According to LAK on r²SCAN geometries, an O atom (bonded to 1 In, 2 Ga and 1 Zn; 3.57 Å from the defect) at an O vacancy (charge 0; the missing O was bonded to 1 In, 1 Ga and 2 Zn; nearest metals Zn at 1.4 Å, Zn at 1.7 Å, In at 2.3 Å, Ga at 2.7 Å and Ga at 3.1 Å) in amorphous InGaZnO4 (cooled at 3 K/ps) (remark: such values missed their lab check; a learned potential made the glass; includes a lasting rearrangement of the glass) has a ¹⁷O quadrupole coupling constant (C_Q) of 3.38 MHz.